First-principles data

ordered WS1.5Se0.5 [Pmc21, orthorhombic], 2D slab, 1L | PBE+D3(BJ) | E_f: -0.76 eV atom⁻¹
SnGeO4 [Cmmm] | PBEsol | E_f: -1.74 eV atom⁻¹
BaSrZr2O6 [Imm2] | rSCAN (remark: doubtful: it includes the strain energy of another functional's geometry) | E_f: -3.62 eV atom⁻¹
In2GaP3 [Imm2, orthorhombic] | rSCAN (remark: doubtful: it includes the strain energy of another functional's geometry) | E_f: -0.41 eV atom⁻¹
Hf5CN4 [I4/m, tetragonal] | PET-OMAD-S (machine-learned potential) | E_f: -1.80 eV atom⁻¹
In2GaSe2S [Cm, monoclinic] | PET-OMat-S+D3(BJ) (machine-learned potential) | E_f: -0.53 eV atom⁻¹
CdZn2O3 [Cm] | RPBE | E_f: -1.26 eV atom⁻¹
HfWO4 [Cmmm, orthorhombic] | PBEsol | E_f: -2.60 eV atom⁻¹